Calculations on Co2Zn2B (P4/mbm) with r2SCAN yield a Co-3d N(E_F) per eV per Co atom of 0.21, a Zn-3d N(E_F) per eV per Zn atom of 0.002 and a B-2p N(E_F) per eV per B atom of 0.013.
With r2SCAN, we obtain for orthorhombic Ti6WRh5 (Cmmm) a Ti-3d N(E_F) per eV per Ti atom of 0.98, a W-5d N(E_F) per eV per W atom of 0.25 and a Rh-4d N(E_F) per eV per Rh atom of 0.75.
Calculations on orthorhombic LaAu2Zn5 (Immm) with r2SCAN yield a La-5d N(E_F) per eV per La atom of 0.97, a La-4f N(E_F) per eV per La atom of 0.14, an Au-5d N(E_F) per eV per Au atom of 0.068 and a Zn-3d N(E_F) per eV per Zn atom of 0.007.
With r2SCAN+rVV10, we obtain for cubic PdBi3 (Im-3) a Pd-4d N(E_F) per eV per Pd atom of 0.31, a Bi-6s N(E_F) per eV per Bi atom of 0.078 and a Bi-6p N(E_F) per eV per Bi atom of 0.46.
Calculations on Ho2Co3Ga9 (Cmcm) with r2SCAN yield a Ho-5d N(E_F) per eV per Ho atom of 0.46, a Co-3d N(E_F) per eV per Co atom of 0.73, a Ga-4s N(E_F) per eV per Ga atom of 0.022 and a Ga-4p N(E_F) per eV per Ga atom of 0.16.
With r2SCAN, we obtain for orthorhombic Sc2Co5P3 (Cmc21) a Sc-3d N(E_F) per eV per Sc atom of 0.34, a Co-3d N(E_F) per eV per Co atom of 0.54 and a P-3p N(E_F) per eV per P atom of 0.18.
With r2SCAN, we obtain for tetragonal Mg3InSn4 (P4/mmm) an In-5s N(E_F) per eV per In atom of 0.20, an In-5p N(E_F) per eV per In atom of 0.25, a Sn-5s N(E_F) per eV per Sn atom of 0.079 and a Sn-5p N(E_F) per eV per Sn atom of 0.53.
Calculations on rhombohedral Sc2Ir3Si (R-3m) with r2SCAN yield a Sc-3d N(E_F) per eV per Sc atom of 0.49, an Ir-5d N(E_F) per eV per Ir atom of 0.47 and a Si-3p N(E_F) per eV per Si atom of 0.29.
Calculations on tetragonal SrZn2AlSn (I4mm) with r2SCAN yield a Sr-4d N(E_F) per eV per Sr atom of 0.26, a Zn-3d N(E_F) per eV per Zn atom of 0.009, an Al-3p N(E_F) per eV per Al atom of 0.34, a Sn-5s N(E_F) per eV per Sn atom of 0.018 and a Sn-5p N(E_F) per eV per Sn atom of 0.32.
With r2SCAN, we obtain for tetragonal Ti2MnPt3 (P4/mmm) a Ti-3d N(E_F) per eV per Ti atom of 0.75, a Mn-3d N(E_F) per eV per Mn atom of 0.16 and a Pt-5d N(E_F) per eV per Pt atom of 0.15.
With r2SCAN, we obtain for orthorhombic V5CP2 (Pbam) a V-3d N(E_F) per eV per V atom of 1.00, a C-2p N(E_F) per eV per C atom of 0.092 and a P-3p N(E_F) per eV per P atom of 0.054.
Calculations on SrTcPH (P4/nmm) with r2SCAN yield a Sr-4d N(E_F) per eV per Sr atom of 0.087, a Tc-4d N(E_F) per eV per Tc atom of 1.32, a P-3p N(E_F) per eV per P atom of 0.15 and a H-1s N(E_F) per eV per H atom of 0.010.